Simulation summary

Compound  Symmetry  Functional  Remark  Formation energy per atom [eV per atom]
orthorhombic Zn$_{2}$MgTe$_{3}$  Cmc2$_{1}$  PBEsol  -  -0.53
tetragonal TiZnCs$_{2}$Te$_{4}$  I-42m  r²SCAN  -  -0.95
monoclinic CuNaBa$_{4}$O$_{6}$  C2/m  r²SCAN  -  -2.26
rhombohedral BaLi$_{2}$Na$_{2}$P$_{2}$  R-3m  LDA  -  -0.72
rhombohedral Cd$_{4}$ZnS$_{2}$Se$_{3}$  R3m  MS-PBEl  -  -0.57
orthorhombic Hf$_{4}$CN$_{3}$  Cmmm  vdW-DF3-opt1  doubtful: it includes the strain energy of another functional's geometry  -1.84
orthorhombic Pb$_{4}$SrS$_{5}$  Immm  r²SCAN  -  -1.05
tetragonal Pd$_{2}$YbSi$_{2}$  I4/mmm  PBEsol  -  -0.91